First-principles data

Crystal & Space group & Case & Method & Remark & γ$_{surf}$ [J m-2] \\
\hline
(10-11)-oriented AgTmTe₂ surface & P-3m1, #164 & - & r2SCAN+rVV10 & - & 0.5 \\
Hf$_{2}$TiO$_{6}$ & P2$_{1}$/c & (311) slab & DFT-r2SCAN & - & 1.3 \\
CsCuSe$_{2}$ & Pmmm & (011) slab & DFT-r2SCAN & - & 0.2 \\
Nb3P & Pm-3n & (111) surface & DFT-r2SCAN & - & 2.0 \\
K$_{3}$Y(BO$_{3}$)$_{2}$ & Pnnm & (110) slab & DFT-r2SCAN & - & 0.7 \\
ZnTeO4 & P2/c & (100) surface & r2SCAN+rVV10 & - & 1.1 \\
ScZr$_{4}$N & C2/c & (310) slab & DFT-r2SCAN & - & 1.8 \\
Mg$_{3}$Hg$_{2}$Se$_{5}$ & I$\bar{4}$m2 & (100) slab & r2SCAN+rVV10 & - & 0.5 \\
HfTaN & P4/nmm & (001) surface & DFT-r2SCAN & - & 1.9 \\
γ-Ba$_{4}$Ta$_{2}$O$_{9}$ & P6$_{3}$/m & (10$\bar{1}$1) slab & DFT-r2SCAN & perhaps lowered by a distortion & 0.9 \\
NbVO$_{5}$ & Pnma & (100) slab & DFT-r2SCAN & - & 0.5 \\
Au2ZnAl2 & Pmmn & (103) surface & DFT-r2SCAN & perhaps lowered by a distortion & 1.1 \\